Simulation summary

Compound, Case, Method, Mean Si-Si bond length between it and the surface before the kick [Å], Si–Br distance inside the group before the recoil kick [Å], Q_Bader(group) before recoil [e]
Br-modified Si(100) (3.4 Br atoms/nm² added to the clean p(2×2) buckled-dimer surface), "recoil ejection of SiBr from the surface, T = 0 K, supercell area 1.18 nm², outward normal recoil of the whole SiBr species, with its Si atom 2.08 Å deeper than the topmost atom and 3 Si–Si bonds to the surface", DFT-r2SCAN, 2.38, 2.23, -0.02